Computed values

compound & symmetry & method & result \\
\hline
BrClP2Zn4 & I-42m, tetragonal & r2SCAN+rVV10 & theoretical density 4.13 g cm⁻³; formation energy ΔE_cp relative to the most competing phases 24 meV per atom; cohesive energy (E_coh) 2.67 eV per atom \\
BiC3Ti4 & P21/m, monoclinic & r²SCAN & theoretical density 5.99 g cm⁻³; formation energy ΔE_cp relative to the most competing phases 71 meV per atom; cohesive energy (E_coh) 6.26 eV per atom; density of states at the Fermi level 0.28 per eV per atom \\
AgMn12Se12At & P1 & HSE06 & calculated E_g 2.61 eV \\
BaO6Ru2 & P-31m, trigonal & r²SCAN & bulk modulus 100 GPa \\